Simulation summary

compound; symmetry; system; functional; remark; result
antipolar orthorhombic Pbca ZrO2 with a barium cation fraction of 3.12% and a compensating oxygen-vacancy concentration of 1.56% of O sites; -; epitaxially strained to the (001) plane of the polar phase at +2% biaxial strain, in its own lowest-energy orientation, single Zr31BaO63 SQS; HSE06 on r2SCAN+rVV10 geometries; not checked against measurements; computed energy gap (counting any defect levels) 5.29 eV
W; Im-3m; (6 5 -1) surface, unreconstructed, vicinal to (110); PBEsol; not checked against measurements; E_vac − EF 4.75 eV
CH3C(CH)OH + O → CH3C(C)OH + OH reaction with all species adsorbed on Ru(0001); -; -; RPBE//rev-vdW-DF2; -; transition-state energy relative to the separately adsorbed reactants 1.13 eV
amorphous Al2O3 with 7.2 OH per nm²; -; "reaction O-H* + MoF6 → O-MoF5* + HF at a full inhibitor layer of butylphosphonic acid (bound by BuPO3H2 + OH* → PC4H10O3* + H2O; 5.4 per nm²), less one molecule per cell,, 1.11 nm² cell, gas at 10 Pa"; transition-state theory on rev-vdW-DF2//r2SCAN+rVV10; "not checked against measurements; one patch of a glass that a learned potential made; the reference layer relaxed to a lower form; the slab has a lower form; with estimated vibrations"; log10 of the surface reaction rate constant relative to the adsorbed state, k in s⁻¹, T = 400 °C 1.6
Ce-doped tetragonal HfO2 (P42/nmc) with 18.8% of the cation sites substituted; -; zero stress, one Hf26Ce6O64 special quasirandom structure (SQS); PBEsol; "the same calculation in r2SCAN+rVV10 missed its lab check; the tetragonal cell is distorted, and is tetragonal only on average"; "orientationally averaged static dielectric constant, clamped cell 30.6; lowest principal static κ at fixed strain 27.4; intermediate principal static dielectric constant (strain-clamped) 31.0; largest principal static dielectric constant at fixed strain 33.5"
gas-phase electron-impact dissociative ionization e + RhHCl → RhCl⁺ + H + 2e; -; -; CCSD(T)//ωB97X-D3(BJ); not checked against measurements; thermochemical threshold at 0 K 11.55 eV
amorphous oxide with a metal composition of In:Ga:Zn = 1:1:2; -; "O atom (bonded to 1 In and 3 Zn; 3.42 Å from the defect) at an O vacancy holding one H (charge +1; as H on metal; the missing O was bonded to 1 In, 1 Ga and 2 Zn; nearest metals In at 2.0 Å, Zn at 2.3 Å, Zn at 2.4 Å, Ga at 2.7 Å and Zn at 3.5 Å)"; HSE06 on r2SCAN geometries; "such values missed their lab check; a learned potential made the glass; includes a lasting rearrangement of the glass"; electric quadrupole coupling constant C_Q of the O-17 nucleus -3.37 MHz
missing oxygen atom in amorphous Ga-Zn oxide with an Ga-to-Zn atomic ratio of 2:1; -; -; DD-PBE0; "a learned potential made the glass; not checked against measurements"; "standard deviation of the (+2/0) charge transition level over sites 0.31 eV; spread (1σ) of the +2/0 defect transition level over sites, once any downhill hop has occurred in each charge state 0.36 eV; standard deviation over sites of the +2/0 transition level, both charges at one site 0.30 eV"
La_Mo point defect in suspended monolayer 2H-MoS2; -; -; dielectric-dependent range-separated hybrid r2SCAN; a further charge may be stable; "highest stable charge state 1 e; lowest thermodynamically stable charge state -2 e"
Mo adatom on free-standing single-layer hexagonal BN with an SW defect; -; as adsorbed, incident from above, supercell with 72 atoms in the sheet; r2SCAN+rVV10; the atom heals the defect; "HOMO energy referenced to vacuum at the atom-bearing face -4.40 eV; lowest unoccupied eigenvalue aligned to the electrostatic vacuum potential on the atom's side -1.42 eV"
methylated amorphous SiO2 with 2.8 Si-CH3/nm² and 1.4 OH/nm² (model of SiOCH); -; reaction OH* + BuCCH → C6H9* + H2O (BuCCH = 1-hexyne), slab cell with a surface area of 1.45 nm²; HSE06-D3(BJ)//r2SCAN+rVV10; "r2SCAN+rVV10 missed its lab check on barriers; one patch of a glass that a learned potential made; the slab may have a lower form"; "Ea from the adsorbed state 2.51 eV; saddle-point energy relative to the isolated reactants 1.65 eV"
the reaction NH3* + O* → NH2* + OH* on Co/Si-terminated CoSi(100); -; -; rev-vdW-DF2; -; "N-H separation at the saddle point for the dissociating bond 3.02 angstrom; TS H···O distance (bond formation) 0.98 angstrom; TS imaginary mode frequency with a frozen slab (absolute value) 124 cm-1; Bader charge on the adsorbate in the transition state (net) -1.11 e; ΔZPE‡ (forward) -0.08 eV"
ordered Hf0.5Zr0.5O2; No. 7; nitrogen diffusing interstitially, an ordered alloy, path: the lowest for long-range travel along one line, charge -3; r²SCAN; not checked against measurements; migration barrier Em 1.27 eV
β-Ga2O3 (space group C2/m) doped with 9.5×10²⁰ cm⁻³ Mo substituting for 2.5% of the Ga; -; periodic supercell, dopant charge state q = 0, site next to 6 O, undoped r2SCAN cell parameters, SOC not included; TASK on r2SCAN geometries; not checked against measurements; "v_doped/v_undoped (conduction band velocity, supercell folding corrected, at the filling level for one electron per dopant) 0.99; fraction of spectral weight remaining in the unfolded conduction band at the one-electron-per-dopant filling level 98 %; Mo character of the conduction band at the Fermi level corresponding to one electron per dopant 0.5 %; site-projected conduction-band weight (replaced atom, before doping, at the level reached with one electron per dopant) 1.3 %"
MFM capacitor at 0 V (ferroelectric: Pca21 HfO2 (111), both electrodes: N-terminated VN (111)); -; 6 cation monolayers, rocksalt VN epitaxially strained to the ferroelectric, atomically sharp interfaces, monodomain, P referenced to the Fm-3m fluorite phase; RPBE on r2SCAN+rVV10 geometries; "the same calculation in r2SCAN+rVV10 missed its lab check; the electrode is strained by up to 7.3%; an electrode reconstructed; sensitive to the k-mesh; sensitive to spin; includes any change in the interface's bonding"; change in electron Schottky barrier height on polarization reversal (P away from minus toward the electrode) -0.20 eV
gas-phase dissociative ionization e⁻ + ZrCp2Me → ZrCp2⁺ + CH3 + 2 e⁻; -; -; PBE0-D3(BJ)//ωB97X-D3(BJ); not checked against measurements; thermochemical threshold at 0 K 8.03 eV
amorphous InGaZnO4 of low density (5.24 g/cm³); -; "O atom (bonded to 1 In, 1 Ga and 1 Zn; 3.74 Å from the defect) (the higher in coupling of 2 such) at an O vacancy holding one H (charge +1; as H on metal; the missing O was bonded to 1 Ga and 2 Zn; nearest metals Ga at 1.9 Å, Zn at 2.1 Å, Zn at 2.2 Å, Zn at 3.0 Å and Ga at 3.0 Å)"; LAK on r2SCAN geometries; "such values missed their lab check; a learned potential made the glass; includes a lasting rearrangement of the glass"; electric quadrupole coupling constant C_Q of the O-17 nucleus 4.52 MHz
zinc-blende Si0.5Ge0.5; -; native silicon interstitial (Si_i), an ordered alloy, charge -1, spin 1/2, about C1 symmetry, nucleus: Si with 3 Ge at 2.34 to 2.56 Å and 1 Si at 2.46 Å, part of the defect, 2.55 Å from the atom with the most spin; HSE06; "the state is in doubt; probably depends on the cell's size; the isotropic part lacks core polarization"; "²⁹Si Fermi contact term -15.3 MHz; A_dip(²⁹Si) (A∥ = A_iso + 2A_dip) -19.0 MHz"
amorphous In-Ga-Zn oxide (In:Ga:Zn = 4:1:1); -; "hydroxyl's H at interstitial H (charge -1; with two electrons trapped on metals)"; r²SCAN; "such values missed their lab check, which had only other elements; a learned potential made the glass; some sites may ionize in a larger cell; some sites aren't minima in HSE06; some sites include a lasting rearrangement of the glass; most sites are probably less stable than at charge +1"; "avg. absolute ²H QCC (C_Q, 16 sites) 0.239 MHz; smallest absolute ²H quadrupole coupling constant C_Q among 16 sites 0.151 MHz; max. absolute ²H QCC (C_Q, 16 sites) 0.295 MHz; ²H C_Q magnitude std. dev. (1σ, 16 sites) 0.045 MHz; size of the quadrupole coupling C_Q of ²H (mean over the 3 sites where its O is bonded to 2 In) 0.226 MHz; ²H quadrupole coupling e²qQ/h (C_Q), average magnitude over the 3 sites with the H-bearing O bonded to 2 In and 1 Zn 0.202 MHz"
Mo(110)-(2×1) with 0.5 ML of O in threefold hollow sites; -; C atom (bonded to 3 H and C) of intact adsorbed BuSH, adsorbate coverage of 0.89 per nm²; r2SCAN ΔSCF on r2SCAN+rVV10 geometries; "not checked against measurements; at best metastable, as a reacted form is lower"; initial-state part of the C 1s shift (relative to C bonded to 3 H and C in gaseous BuSH, after adding the adsorbate-free surface's work function) 0.86 eV
β-Ga2O3; C2/m; interstitial H next to interstitial H, charge 0, Cs symmetry, local vibrational mode: the 2nd highest of 4, mainly a rattling of the whole H2 molecule; HSE06 at r2SCAN's lattice; the structure may be metastable in r2SCAN; wave number within the harmonic approximation 1138 cm-1
Cd–Os pair (neutral atoms, isolated); -; lowest-energy state found, zero impact parameter, as a function of c.m. collision energy; scalar-relativistic Hartree-Fock; not checked against measurements; "distance of closest approach at 300 eV 0.982 angstrom; distance of closest approach at 1000 eV 0.742 angstrom; distance of closest approach at 3000 eV 0.546 angstrom"
gas-phase reaction MoCl4(OiPr) → MoCl4 + OiPr; -; -; a collision-limit estimate on r2SCAN-D4//PBE0-D3(BJ); not checked against measurements; "log10 of the upper-bound first-order rate constant (s⁻¹) in the high-pressure limit at 200 °C -7.7; log10 of the upper-bound first-order rate constant (s⁻¹) in the high-pressure limit at 300 °C -3.0; log10 of the upper-bound first-order rate constant (s⁻¹) in the high-pressure limit at 400 °C 0.2"
gas-phase ion-pair formation e⁻ + Se(vinyl)2 → Se(vinyl)⁻ + C2H3⁺ + e⁻; -; -; r2SCAN-D4//ωB97X-D3(BJ); not checked against measurements; thermochemical threshold at 0 K 9.57 eV